DFT results

Crystal	Symmetry	System	Functional	Range of the isomer shifts of ⁵⁷Fe's sites [mm/s]	Quadrupole splitting of ⁵⁷Fe [mm/s]
BaFeO<sub>3</sub>	R3m, No. 160	element: Fe	r²SCAN	0.78	0.36